Q: What does r2SCAN+rVV10 give for hexagonal InNbTe2 (P-6m2, no. 187)?
A: The number of 5s electrons per indium atom in filled states is 1.5, the normalized first moment of the occupied In 5s projected density of states about E_F is -4.36 eV, the number of 5p electrons per indium atom in filled states is 1.5, the number of 4d electrons per niobium atom in filled states is 4.4, the normalized first moment of the occupied Nb 4d projected density of states about E_F is -2.17 eV and the number of 5s electrons per tellurium atom in filled states is 1.7.

Task: estimate the r²SCAN result for Rb2Pt(CO3)2 (C2/m).
Answer: DOS effective mass m_d* of the conduction band 4.1 m_0, effective conduction band density of states (300 K) 2.1e+20 cm^-3, energy separation between the two lowest conduction bands 2.97 eV, hole eff. mass 3.3 m_0, effective hole mass for density of states calculations 11 m_0 and hole effective density of states (Nv) at 300 K 9.5e+20 cm^-3

Task: estimate the r2SCAN+U result for Ba2FeInO6 (Fm-3m).
Answer: intensity reflection coefficient at 450 nm 23 %, intensity reflection coefficient at 550 nm 13 %, intensity reflection coefficient at 633 nm 15 % and intensity reflection coefficient at 650 nm 20 %

Task: estimate the r²SCAN result for tetragonal NaInSnF6 (P42nm, no. 102).
Answer: magnitude of C_Q(In) 134 MHz, max. NQR freq. (In) 21.4 MHz, zz component of the Sn electric-field-gradient tensor in its principal axis system 5.53 ×10²¹ V/m² and EFG asymmetry parameter η at the Sn site 0.89